First-principles data

HgZnGeS4 in I-4, (112) surface; r2SCAN+rVV10; semilocal ionisation energy 7.40 eV; semilocal electron affinity 5.57 eV
Rb2LiBi in Cmcm, (100) surface; r2SCAN+rVV10; semilocal ionisation energy 2.43 eV; semilocal electron affinity 1.66 eV
triclinic TlSbF8 in P-1, No. 2, (1-10) face; r2SCAN+rVV10; semilocal ionisation energy 10.39 eV; semilocal electron affinity 6.79 eV
BeInF5 in Pnma, (011) surface, against: InP; r2SCAN+rVV10; semilocal ionisation energy 9.60 eV; semilocal electron affinity 3.47 eV
tetragonal VO(PO4) (oxovanadium(V) phosphate) in P4/n, No. 85, (001) face; r2SCAN+rVV10; semilocal ionisation energy 7.95 eV; semilocal electron affinity 6.11 eV
tetragonal CdGaAlTe4 in I-4, No. 82, (103) face, against: TiO2; r2SCAN+rVV10; semilocal ionisation energy 5.65 eV; semilocal electron affinity 4.41 eV
tetragonal In2ZrBr6 in P4/mnc, No. 128, (101) face, against: TiO2; r2SCAN+rVV10; semilocal ionisation energy 6.48 eV; semilocal electron affinity 4.19 eV
zinc-blende aluminum monophosphide, (110) face, against: water; r2SCAN+rVV10; semilocal ionisation energy 5.94 eV; semilocal electron affinity 4.13 eV
orthorhombic NbO2Br (niobium dioxide bromide) in Ama2, No. 40, (010) face; r2SCAN+rVV10; semilocal ionisation energy 7.42 eV; semilocal electron affinity 5.52 eV
CdGa2S4 in I-4, (102) surface; r2SCAN+rVV10; semilocal ionisation energy 6.98 eV; semilocal electron affinity 4.15 eV
rhombohedral Li2CdCl4 in R-3m, No. 166, (0001) face; r2SCAN+rVV10; semilocal ionisation energy 7.59 eV; semilocal electron affinity 4.33 eV
Hg2SeS3O14 in Pc, (010) surface; r2SCAN+rVV10; semilocal ionisation energy 8.83 eV; semilocal electron affinity 6.06 eV
monoclinic Pb4Sc16O19F18 in C2, No. 5, (100) face; r2SCAN+rVV10; semilocal ionisation energy 4.87 eV; semilocal electron affinity 1.58 eV
kesterite Cu2ZnGeS4 in I-4, (100) surface; r2SCAN+rVV10; semilocal ionisation energy 5.96 eV; semilocal electron affinity 4.72 eV
ScZnAsO in R-3m, (0001) surface; r2SCAN+rVV10; semilocal ionisation energy 3.32 eV; semilocal electron affinity 2.89 eV
hexagonal NaScO2 in P63/mmc, No. 194, (0001) face; r2SCAN; semilocal ionisation energy 2.06 eV; semilocal electron affinity -2.46 eV
SrCdGeS4 in I-4, (100) surface; r2SCAN; semilocal ionisation energy 6.37 eV; semilocal electron affinity 4.14 eV
rhombohedral HfCl2 (hafnium(II) chloride) in R-3m, No. 166, (0001) face; r2SCAN+rVV10; semilocal ionisation energy 3.81 eV; semilocal electron affinity 2.84 eV
HgAl2Te4 in I-4, (100) surface; r2SCAN+rVV10; semilocal ionisation energy 5.89 eV; semilocal electron affinity 4.49 eV
InAlSiS4 in I222, (100) surface; r2SCAN; semilocal ionisation energy 6.04 eV; semilocal electron affinity 2.96 eV
trigonal LiBiCdCl6 in P312, No. 149, (0001) face, against: GaAs; r2SCAN+rVV10; semilocal ionisation energy 8.14 eV; semilocal electron affinity 4.80 eV
trigonal SrCd2Br6 in P-31m, No. 162, (0001) face, against: CdTe; r2SCAN+rVV10; semilocal ionisation energy 7.63 eV; semilocal electron affinity 4.07 eV
trigonal BeGaAsI in P-3m1, No. 164, (0001) face; r2SCAN+rVV10; semilocal ionisation energy 3.14 eV; semilocal electron affinity 2.28 eV
BeGa2As2I2 in P-421m, (001) surface; r2SCAN+rVV10; semilocal ionisation energy 5.36 eV; semilocal electron affinity 3.42 eV
CuAu-ordered copper aluminium disulphide, (100) face, against: water; r2SCAN+rVV10; semilocal ionisation energy 5.44 eV; semilocal electron affinity 3.39 eV
Ba3In2O5Cl2 in I4/mmm, (001) surface; r2SCAN+rVV10; semilocal ionisation energy 5.61 eV; semilocal electron affinity 3.37 eV
tetragonal CdAl2Te4 in I-42m, No. 121, (103) face; r2SCAN+rVV10; semilocal ionisation energy 5.71 eV; semilocal electron affinity 3.82 eV
rhombohedral MgGa2GeO6 in R3, No. 146, (11-20) face, against: GaAs; r2SCAN+rVV10; semilocal ionisation energy 8.41 eV; semilocal electron affinity 4.62 eV
cubic TaCoGe in F-43m, No. 216, (110) face; r2SCAN+rVV10; semilocal ionisation energy 5.04 eV; semilocal electron affinity 3.65 eV
tetragonal HgZn3S4 in I-42m, No. 121, (110) face, against: water; r2SCAN+rVV10; semilocal ionisation energy 6.19 eV; semilocal electron affinity 4.47 eV
tetragonal TiTa2O7 in I-4m2, No. 119, (001) face; r2SCAN+rVV10; semilocal ionisation energy 6.91 eV; semilocal electron affinity 4.80 eV
orthorhombic Nb2O4BrCl in Pmn21, No. 31, (010) face; r2SCAN; semilocal ionisation energy 7.82 eV; semilocal electron affinity 5.73 eV